[mTASK] C18H18Br2N2O2 [P-1], at 2 GPa (remark: doubtful): conduction-band effective mass = 3.46 m_e
[HSEsol] Pb4H6Cl10Si4 [No. 2]: calculated energy band gap = 3.12 eV
[GGA-PBEsol] Ca3Mg2Cu2P4 [No. 164]: Debye temperature Θ_D from the average sound velocity = 477.9 K
[PET-OMAD-S+D3(BJ) (machine-learned potential)] C3H9IPb [No. 11]: volume per atom = 12.0 Å^3/atom